Simulation summary

tetragonal AgGaTe2 (P-4m2); MS2 (remark: doubtful: it includes the strain energy of another functional's geometry); ΔEf -0.21 eV/atom [experiment: AgGaTe2 (I-42d): formation enthalpy = -119.6 kJ/mol (298 K, EMF)]